With ωB97M-V//r²SCAN+rVV10, we obtain for Si(nPr)Cl3 adsorbed on dried amorphous SiO2, with strained, exposed Si and 1.4 free OH per nm² (coverage 0.69 per nm², reacted: split into SiC3H7Cl2 (on O) and Cl (on Si), 1 Si-Cl bond opened) (remark: the same calculation in r2SCAN+rVV10 missed its lab check; one small patch, and a learned potential made the glass; the surface is metastable, as it has a lower form; other products may be lower) a reactive adsorption energy from the gas (negative if exothermic) of -3.32 eV.

With rev-vdW-DF2, we obtain for Ni(CO)4/NiAl(110), clean surface (coverage 1.08 per nm², reacted: split into NiC3O3 (on Al and Ni) and CO (on Ni), 1 Ni-C bond opened) (remark: the same calculation in r2SCAN+rVV10 missed its lab check; other products may be lower) a reactive adsorption energy from the gas (negative if exothermic) of -2.15 eV.

Calculations on adsorption of SiCl4 on bare hexagonal La2O3(0001) (coverage 0.83 per nm², reacted: split into SiCl3 (on La and O) and Cl (on La), 1 Si-Cl bond opened) with ωB97M-V//r²SCAN+rVV10 (remark: not checked against measurements; other products may be lower) yield a reactive adsorption energy from the gas (negative if exothermic) of -2.86 eV.

Calculations on XeF2 on hydroxylated monoclinic HfO2(-111) with 2.3 terminal and 2.3 bridging OH per nm² (coverage 0.76 per nm², reacted: split into Xe (on Hf) and 2 × F (on Hf), 2 Xe-F bonds opened) with rev-vdW-DF2//r²SCAN+rVV10 (remark: not checked against measurements; other products may be lower) yield a reactive adsorption energy from the gas (negative if exothermic) of -3.04 eV.

Calculations on N2O on 1 ML H-capped Si(110) (one H atop each top Si) (coverage 0.80 per nm², reacted: split into N2 (unbound) and O (on Si), 1 N-O bond opened) with RPBE-D3//r²SCAN+rVV10 (remark: not checked against measurements; other products may be lower) yield a reactive adsorption energy from the gas (negative if exothermic) of -3.46 eV.

With rev-vdW-DF2, we obtain for NH2(ads) on TiN(111) with oxygen termination (1 ML, next nitrogen sites) and an H:O ratio of 1:3 in the terminating layer, H being bound to O (coverage 1.08 per nm², reacted: NH3 (with H from the surface, unbound)) (remark: not checked against measurements; an idealized termination; other products may be lower) a reactive adsorption energy from the gas (negative if exothermic) of -3.51 eV.

Calculations on Si2Cl6 adsorbed on Mo(110), with half a layer of O in threefold hollows (2×1) (coverage 0.89 per nm², reacted: split into Si2Cl4 (on O) and 2 × Cl (on Mo), 2 Si-Cl bonds opened) with rev-vdW-DF2 (remark: not checked against measurements; other products may be lower) yield a reactive adsorption energy from the gas (negative if exothermic) of -2.90 eV.

With r²SCAN+rVV10, we obtain for N2O on clean C54-TiSi2(001) (coverage 0.64 per nm², reacted: split into N2 (on Ti) and O (on Si and Ti), 1 N-O bond opened) (remark: not checked against measurements; the thin slab distorts; the surface is metastable, as it has a lower form; other products may be lower) a reactive adsorption energy from the gas (negative if exothermic) of -5.30 eV.

Calculations on TiCl4 adsorbed on the bare (110) facet of W (coverage 0.88 per nm², reacted: split into TiCl2 (on W) and 2 × Cl (on W), 2 Ti-Cl bonds opened) with r²SCAN+rVV10 (remark: this method missed its lab check; other products may be lower) yield a reactive adsorption energy from the gas (negative if exothermic) of -4.01 eV.

Calculations on clean monoclinic ZrO2(001) substrate after H2O adsorption (coverage 0.93 per nm², reacted: split into OH (on Zr) and H (on O), 1 O-H bond opened) with rev-vdW-DF2//r²SCAN+rVV10 (remark: the surface is metastable, as it has a lower form; other products may be lower) yield a reactive adsorption energy from the gas (negative if exothermic) of -2.21 eV.

Calculations on Al(CH3)2Cl/RuO2(110) (clean surface) (coverage 0.85 per nm², reacted: split into AlCH3Cl (on O and Ru) and CH3 (on O), 1 Al-C bond opened) with r²SCAN+rVV10 (remark: this method missed its lab check; the slab's magnetism is unchecked; the slab's magnetism is probably much exaggerated; counts from the monomer, though the vapour can be largely dimers; other products may be lower) yield a reactive adsorption energy from the gas (negative if exothermic) of -4.22 eV.

With rev-vdW-DF2//r²SCAN+rVV10, we obtain for amorphous InGaZnO4 bearing 6.9 OH per nm², with adsorbed XeF2 (coverage 0.86 per nm², reacted: split into Xe (unbound), F (on Ga and Zn) and F (on Ga), 2 Xe-F bonds opened) (remark: not checked against measurements; one small patch, and a learned potential made the glass; the surface is metastable, as it has a lower form; other products may be lower) a reactive adsorption energy from the gas (negative if exothermic) of -1.39 eV.

Calculations on SiMe2Cl2 adsorbed on bare Ge(100), with buckled dimers (p(2×2)) (coverage 0.78 per nm², reacted: split into SiC2H6Cl (on Ge) and Cl (on Ge), 1 Si-Cl bond opened) with r²SCAN+rVV10 (remark: this method missed its lab check; other products may be lower) yield a reactive adsorption energy from the gas (negative if exothermic) of -1.61 eV.

Calculations on adsorbed SiH2I2 on clean Pnma NiSi(010), with b the shortest cell edge (coverage 0.89 per nm², reacted: split into SiH2 (on Ni and Si), I (on Ni) and I (on Si), 2 I-Si bonds opened) with r²SCAN+rVV10 (remark: not checked against measurements; the thin slab distorts; the surface is metastable, as it has a lower form; other products may be lower) yield a reactive adsorption energy from the gas (negative if exothermic) of -3.16 eV.

Calculations on SiF4 adsorbed on bare anatase TiO2(101) (coverage 0.86 per nm², reacted: split into SiF3 (on O and Ti) and F (on Ti), 1 Si-F bond opened) with RPBE-D3//r²SCAN+rVV10 (remark: not checked against measurements; other products may be lower) yield a reactive adsorption energy from the gas (negative if exothermic) of -0.86 eV.

Calculations on AlMe3 adsorbed on fluorinated rutile SnO2(110), with 4.7 terminal F and 4.7 bridging F per nm² (coverage 0.78 per nm², reacted: its Al on 2 F, rearranged, and in the adsorbate 1 Al-C bond opened and 1 C-C bond formed) with RPBE-D3//r²SCAN+rVV10 (remark: not checked against measurements; electrons probably enter the slab's conduction band, so it's sensitive to the cell and method; depends on the slab's thickness; counts from the monomer, though the vapour can be largely dimers) yield a reactive adsorption energy from the gas (negative if exothermic) of -4.05 eV.